First-principles data

We ran PBE on SnZnSe2 (space group R-3m, rhombohedral) and found that its D(E) averaged from about 0.2 eV below to about 0.2 eV above EF is 0.119 states/eV per atom.

We ran PBE on Pd2SiGe (space group P21, monoclinic) (-1% [010] uniaxial strain) and found that its D(E) averaged from about 0.2 eV below to about 0.2 eV above EF is 0.307 states/eV per atom, its E_strained − E_unstrained is 0.620 meV per atom and its tension-positive uniaxial stress is -1.340 GPa.

When PbCdH4 (space group P4/mmm, tetragonal) (P = 4 GPa) is calculated with PBEsol, the D(E) averaged from about 0.2 eV below to about 0.2 eV above EF is 0.116 states/eV per atom.

When LiTi3Se6 (space group P-3m1, trigonal) is calculated with LDA (VWN), the D(E) averaged from about 0.2 eV below to about 0.2 eV above EF is 0.429 states/eV per atom.

We ran LDA on Ag3Cu3Sn2 (space group Pmm2, orthorhombic) (under biaxial strain of +2% in the (001) plane, other dimensions fixed) and found that its D(E) averaged from about 0.2 eV below to about 0.2 eV above EF is 0.265 states/eV per atom and its mean in-plane stress σ∥ (positive = tensile) is 5.104 GPa.

When NaFeNb2O6 (space group P4/mmm, tetragonal) is calculated with LDA+U, the D(E) averaged from about 0.2 eV below to about 0.2 eV above EF is 0.324 states/eV per atom, the degree of spin polarisation around EF is -27.35 % and the maximum local spin moment is 3.491 μB.

We ran PBEsol on TiNb4C2N3 (space group R-3m, rhombohedral) (P = 2.5 GPa) (remark: doubtful) and found that its D(E) averaged from about 0.2 eV below to about 0.2 eV above EF is 0.378 states/eV per atom.

When Li2FeO2 (space group P-3m1, trigonal) is calculated with PBE, the D(E) averaged from about 0.2 eV below to about 0.2 eV above EF is 0.336 states/eV per atom, the degree of spin polarisation around EF is -100 % and the maximum local spin moment is 3.413 μB.

We ran r²SCAN on CdMnTe2 (space group P-3m1, trigonal) and found that its D(E) averaged from about 0.2 eV below to about 0.2 eV above EF is 0.075 states/eV per atom, its degree of spin polarisation around EF is 89.58 % and its maximum local spin moment is 4.313 μB.

We ran PBE on MoAl (space group R-3m, rhombohedral) and found that its D(E) averaged from about 0.2 eV below to about 0.2 eV above EF is 0.641 states/eV per atom and its Fermi velocity averaged over the Fermi surface is 5.842 10⁵ m/s.

We ran LDA on W3Ta5 (space group Cmm2, orthorhombic) and found that its D(E) averaged from about 0.2 eV below to about 0.2 eV above EF is 0.877 states/eV per atom.

When Pd (space group I4/mmm, tetragonal) is calculated with r²SCAN, the D(E) averaged from about 0.2 eV below to about 0.2 eV above EF is 1.433 states/eV per atom, the Fermi velocity averaged over the Fermi surface is 4.328 10⁵ m/s and the structural energy difference ΔE relative to the hcp phase is 3.29 meV per atom.

When Cd4Sb2Se (space group P-6m2) is calculated with LDA, the D(E) averaged from about 0.2 eV below to about 0.2 eV above EF is 0.159 states/eV per atom.

We ran PBE+D3(BJ) on TaWSSe3 (space group P3m1, trigonal) and found that its D(E) averaged from about 0.2 eV below to about 0.2 eV above EF is 0.444 states/eV per atom.

We ran PBEsol on Cr4GaInC2 (space group P-6m2) (on the lattice of Cr4GaAlC2) and found that its D(E) averaged from about 0.2 eV below to about 0.2 eV above EF is 0.781 states/eV per atom.

When Ru2ZrN3 (space group I4/mmm, tetragonal) is calculated with PBEsol, the D(E) averaged from about 0.2 eV below to about 0.2 eV above EF is 0.605 states/eV per atom, the degree of spin polarisation around EF is 1.34 % and the maximum local spin moment is 0.506 μB.